Ag on the Rh site (Ag_{Rh}) (6-fold site) in Rh₇Sb₆Yb₄ (space group Im3̄m, no. 229) (sublattice concentration 1/14) was studied in AM05, where its density of states within about 0.4 eV of the Fermi level equals 0.385 states/eV per atom.
Within DFT-HSE06, CuNiSc (space group I4mm, no. 107) (remark: doubtful: it includes the strain energy of another functional's geometry) is found to have a formation energy of -0.29 eV/atom.
The (110) surface of V2MoSi (space group Ama2) (7.7 Å film) was studied in DFT-r2SCAN, where its mean distance to the nearest neighbour equals 2.399 Å, its distance between the film's outermost nuclei equals 6.304 Å and its shortest distance between two atoms equals 2.278 Å.
PtY₃ (space group Pnma, no. 62) was studied in DFT-PBEsol, where its volume equals 26.6 Å³/atom.